{"compound": "Ge2Se3S", "space_group": "Cm", "method": "PET-OMAD-S (machine-learned potential)", "remark": "doubtful: it includes the strain energy of another functional's geometry", "energy of mixing ΔE_mix (reference states: GeSe2 and GeS2, both in space group Ibam) [meV per atom]": 2.378}